Calculations on splitting of adsorbed cyclo[CH(SiH)CHCHCHCH] into adsorbed Cp and adsorbed SiH on the Si/Ti-terminated (0001) facet of Ti5Si3 with r²SCAN+rVV10//rev-vdW-DF2 (remark: not checked against measurements; run without spin, with rev-vdW-DF2's change with spin added; the program warned about an electronic state) yield a reaction energy with each species adsorbed separately of -1.09 eV.

Calculations on the reaction Al(Me-amd)* → Al* + Me-amd* on Al/Ru-terminated RuAl(110) (Me-amd: N,N'-dimethylacetamidinate) with RPBE//rev-vdW-DF2 (remark: this method puts whole depositions too far uphill) yield a reaction energy with each species adsorbed separately of 0.96 eV.

With rev-vdW-DF2, we obtain for the reaction Co(tmeda)Cl2* + SiH3* → Co(tmeda)Cl* + SiH3Cl* on Co/Si-terminated CoSi2(110) (tmeda: tetramethylethylenediamine) (remark: this method puts whole depositions too far uphill) a reaction energy with each species adsorbed separately of 0.29 eV.

With rev-vdW-DF2, we obtain for the reaction Al(iPr-amd)Cl2* → AlCl2* + iPr-amd* on Al/Cu-terminated θ-CuAl2(101) (iPr-amd: N,N'-diisopropylacetamidinate) (remark: this method puts whole depositions too far uphill) a reaction energy with each species adsorbed separately of 0.22 eV.